Q: What does PET-MAD-S 1.6 (machine-learned potential) give for As2 Ca1 Cd3 N2 Zn2 (Pm) (remark: doubtful: the cell and its end members may not have kept one structure)?
A: The energy relative to the composition-weighted average of Ca2ZnNAs and Cd2ZnNAs in their P21/m forms is -28.11 meV atom⁻¹.